initially clean Rh(100) after adsorption of 0.9 S atoms per nm², reaction 1/2 S2(g) → S(surface), 1.15 nm² cell by rev-vdW-DF2//r²SCAN+rVV10 (remark: r2SCAN+rVV10 missed its lab check) → ΔEr averaged over coverage from 0 to this value -3.68 eV
3.7 Br/nm² adsorbed on the initially bare 4H-SiC (112̄0) surface, reaction 1/2 Br2(g) → Br(surface), 1.07 nm² cell by RPBE//r²SCAN+rVV10 (remark: r2SCAN+rVV10 missed its lab check on metals) → ΔEr averaged over coverage from 0 to this value -1.35 eV, average reaction energy from 1.9 per nm² to this coverage -1.32 eV
Ge(110):H with one H on every top-layer Ge atom, after uptake of 4.4 HCl per nm², reaction HCl(g) → HCl(surface, split or whole), 1.36 nm² cell by (RPA+rSE)@PBEsol//r²SCAN+rVV10 (remark: r2SCAN+rVV10 missed its lab check on metals; a rebuilt layer, which a real surface needn't reach) → ΔEr averaged over coverage from 0 to this value -0.32 eV
initially bare GaN(10-10), after replacing 2 N by 3 O at 6.1 places per nm², reaction 2 N(surface) + 3/2 O2(g) → 3 O(surface) + N2(g), 0.99 nm² cell by RPBE//r²SCAN+rVV10 (remark: not checked against measurements) → ΔEr averaged over coverage from 0 to this value -7.86 eV
initially bare Si(111), with adatoms and rest atoms (2×2), after adsorbing 3.9 I per nm², reaction I(g) → I(surface), 1.53 nm² cell by r²SCAN+rVV10 (remark: this method missed its lab check on metals; a rebuilt layer, which a real surface needn't reach) → ΔEr averaged over coverage from 0 to this value -3.08 eV